DFT results

* CuP15 (P-1): the study of doping limits (r²SCAN+rVV10, against HSE06's band edges) n-type Fermi-level pinning position below the conduction band edge 0.53 eV
* Li6ZnGeSi2Te2Se8 (P21): the study of doping limits (r²SCAN+rVV10, against HSE06's band edges) n-type Fermi-level pinning position below the conduction band edge 0.93 eV, p-type pinning level E$_{pin}$ − E$_{VBM}$ 0.88 eV, minimum of the electron and hole doping limits 0.88 eV
* LiSc2(SH)S3 (Pm): the study of doping limits (r²SCAN, against HSE06's band edges) n-type Fermi-level pinning position below the conduction band edge 1.37 eV
* TlGaI$_{4}$ (P2$_{1}$/c): the study of doping limits (r²SCAN+rVV10, against HSE06's band edges) n-type Fermi-level pinning position below the conduction band edge 1.26 eV
* Cu$_{2}$Si$_{2}$O$_{5}$ (Ccc2): the study of doping limits (r²SCAN, against HSE06's band edges) n-type Fermi-level pinning position below the conduction band edge 1.91 eV
* Si$_{5}$C$_{5}$H$_{2}$ (P3m1): the study of doping limits (r²SCAN+rVV10, against HSE06's band edges) n-type Fermi-level pinning position below the conduction band edge -0.61 eV, p-type pinning level E$_{pin}$ − E$_{VBM}$ 0.03 eV
* Bi$_{3}$Ga$_{2}$IrO$_{9}$ (P$\bar{3}$): the study of doping limits (r²SCAN+rVV10, against HSE06's band edges) n-type Fermi-level pinning position below the conduction band edge 1.06 eV
* stannite Cu2HgSiTe4 (I-42m): the study of doping limits (r²SCAN+rVV10, against HSE06's band edges) n-type Fermi-level pinning position below the conduction band edge 0.39 eV, p-type pinning level E$_{pin}$ − E$_{VBM}$ -0.08 eV